LAK ΔSCF on r2SCAN geometries predicts that an In atom (neighbours O at 2.05, 2.13, 2.14, 2.17 and 2.26 Å; nearest metal Zn at 3.18 Å; 2.47 Å from the defect) at interstitial H (charge +1; as a hydroxyl; nearest metals In at 2.5 Å, In at 2.5 Å, In at 2.6 Å, In at 2.7 Å and In at 3.5 Å) in amorphous In-Zn oxide (In:Zn = 1:2) (remark: not checked against measurements; a learned potential made the glass; includes a lasting rearrangement of the glass; without the cell's charged background, about 0.2 eV higher per unit of positive charge) has a ΔBE(In 3d) relative to the In mean in the defect-free film of 0.22 eV.
r²SCAN gives an O atom (bonded to 1 In, 2 Ga and 1 Zn; 2.81 Å from the defect) at an O vacancy holding one H (charge -1; as H on metal; the missing O was bonded to 1 In, 1 Ga and 1 Zn; nearest metals Ga at 1.7 Å, Zn at 1.7 Å, In at 2.4 Å, Ga at 2.6 Å and In at 2.9 Å) in InGaZnO₄ in the amorphous phase (remark: not checked against measurements; a learned potential made the glass; it may ionize in a larger cell; metals trap two of the electrons, and in HSE06 such forms are almost never as stable as charge +1; without the cell's charged background, about 0.2 eV higher per unit of positive charge; with the core hole its sign may differ) an O 1s BE shift (initial state only) vs. mean O BE of the defect-free film of 0.08 eV and an initial-state O 1s core-level binding energy shift relative to the same atom in the defect-free structure of -0.15 eV.
r2SCAN on HSE06 geometries gives a Mn dopant on a Zr site in monoclinic O₂Zr (charge -1, spin 2, about C1 symmetry, nucleus: Mn with 6 O at 1.89 to 2.28 Å, part of the defect and with the most spin) (remark: transition-metal guests' couplings missed their lab check; the orbital term is left out, and may be large) an A_iso(⁵⁵Mn) of -103 MHz and a ⁵⁵Mn dipolar HFC constant (A∥ − A_iso)/2 of 28.6 MHz.
r2SCAN molecular dynamics predicts that the recoil ejection of Cu from the surface of initially clean Cu(100) with 3.9 Cl atoms added per nm² (one trajectory following a 5.417 eV push of Cu directly away from the surface along its normal, 8 Cu-Cu and 1 Cu-Cl bonds holding it, 1.69 Å beneath the uppermost atom, 1.01 nm² cell at 0 K) has an atomic-sphere magnetic moment of the Cu at t = 137.19 fs of 0.24 μ_B and an atomic-sphere magnetic moment of the Cu at t = 181.85 fs of 0.28 μ_B.
PBE0-D3(BJ)//ωB97X-D3(BJ) predicts that the gas-phase protolysis WH2Cp2 + CH3SH → WH(CH3S)Cp2 + H2 (remark: the same calculation in ωB97M-V missed its lab check on activation energies) has an enthalpy barrier at 298 K with respect to the free reactants on the singlet potential energy surface of 196.6 kJ/mol.
HSE06 predicts that La on Zr's site next to W on Hf's site in HfZrO4 (space group Pc) (polar orthorhombic phase, Hf and Zr in alternate (001) planes, charge -3, spin 1, about C1 symmetry, nucleus: O with 2 Zr at 2.00 to 2.10 Å and 1 W at 2.07 Å, 2.07 Å from the atom with the most spin) (remark: the sign means little, as η is near 1) has an electric quadrupole interaction constant eQV_zz/h of O-17 of 1.86 MHz and an EFG asymmetry parameter η of 0.98.
HSE06 on r2SCAN geometries gives an O atom (bonded to 1 In, 1 Ga and 2 Zn; 3.71 Å from the defect) at an O vacancy (charge 0; the missing O was bonded to 3 In and 1 Zn; nearest metals Zn at 1.7 Å, In at 2.0 Å, In at 2.2 Å, In at 2.8 Å and Zn at 3.0 Å) in amorphous In-Ga-Zn oxide (In:Ga:Zn = 5:1:3) (remark: such values missed their lab check; a learned potential made the glass; it may ionize in a larger cell) a ¹⁷O QCC (C_Q) of 2.34 MHz.
rev-vdW-DF2 predicts that an ordered monolayer of the carboxylic acid C7HF5O2 (R-COOH → RCOO* + ½ H2, R = pentafluorophenyl) on clean W(110) (grafting density 4.04 molecules/nm², 2 per simulation cell) (remark: this kind of calculation missed its lab check; such changes were mostly too negative) has an overlayer-induced change in work function ΔW of -0.07 eV.